| Compound | Symmetry | Theory | Remark | Highest zone-center phonon [cm-1] |
|---|---|---|---|---|
| Ti2BC | Amm2 | DFT-PBEsol | without LO-TO splitting | 691 |
| TiFeCoIn | F-43m, no. 216 | DFT-PBEsol | without LO-TO splitting | 251 |